tetragonal ZnRh2Pd (space group #119) | HSE06 | formation energy from the elements -0.3 eV atom⁻¹
rhombohedral AlKC2O6 (space group #148) | r2SCAN | formation energy from the elements -2.1 eV atom⁻¹
cubic PtIrGe (space group #216) | vdW-DF-cx (remark: doubtful: it includes the strain energy of another functional's geometry) | formation energy from the elements -0.1 eV atom⁻¹
rhombohedral Mo6Ta (space group #166) | HSE06 | formation energy from the elements -0.1 eV atom⁻¹
tetragonal PbTa2 (space group #139) | r2SCAN | formation energy from the elements 0.3 eV atom⁻¹
rhombohedral ordered Mg0.5Zn0.5SnO3 (space group #146) | LDA (remark: doubtful: it includes the strain energy of another functional's geometry) | formation energy from the elements -2.2 eV atom⁻¹
CsPbInCl6 (space group P312) | r²SCAN+rVV10 | formation energy from the elements -1.6 eV atom⁻¹
tetragonal Ru2Sc3Al (space group #123) | PBEsol | formation energy from the elements -0.6 eV atom⁻¹
rhombohedral ZnCaSi2 (space group #166) | r2SCAN | formation energy from the elements -0.1 eV atom⁻¹
triclinic GaB4AsP3Sb (space group #1) | r2SCAN | formation energy from the elements -0.2 eV atom⁻¹
tetragonal AgCu3 (space group #139) | PET-MAD-S 1.6 (machine-learned potential) | formation energy from the elements 0.1 eV atom⁻¹
hexagonal AlNbZrC (space group #186) | HSE06 (remark: doubtful: it includes the strain energy of another functional's geometry) | formation energy from the elements -0.7 eV atom⁻¹
tetragonal Cu4W (space group #139) | PBEsol | formation energy from the elements 0.2 eV atom⁻¹
tetragonal Bi3In4Se (space group #121) | PBEsol | formation energy from the elements 0.0 eV atom⁻¹
tetragonal ordered In0.2Al0.8Sb (space group #82) | LDA | formation energy from the elements -0.1 eV atom⁻¹
cubic Co4Al3Ti (space group #229) | RPA@PBEsol (remark: doubtful: it includes the strain energy of another functional's geometry) | formation energy from the elements -0.5 eV atom⁻¹
CaGaAlS4 (space group P4/nbm) | LDA (remark: doubtful: it includes the strain energy of another functional's geometry) | formation energy from the elements -1.4 eV atom⁻¹
tetragonal Al2RuNb (space group #123) | rev-vdW-DF2 | formation energy from the elements -0.5 eV atom⁻¹
L21 Ni2MgSb | MS2 (remark: doubtful: it includes the strain energy of another functional's geometry) | formation energy from the elements -0.2 eV atom⁻¹
rhombohedral Al3GaIn3As7 (space group #160) | r2SCAN | formation energy from the elements -0.5 eV atom⁻¹
MnNi5 (space group Cmmm) | AM05 (remark: doubtful: it includes the strain energy of another functional's geometry) | formation energy from the elements 0.0 eV atom⁻¹
rhombohedral Ga2SrB2O7 (space group #155) | WC (remark: doubtful: it includes the strain energy of another functional's geometry) | formation energy from the elements -2.3 eV atom⁻¹
CdP2 (space group I4122) | r2SCAN | formation energy from the elements -0.2 eV atom⁻¹
Ti2NbRh3 (space group P4/mmm) | PBEsol | formation energy from the elements -0.6 eV atom⁻¹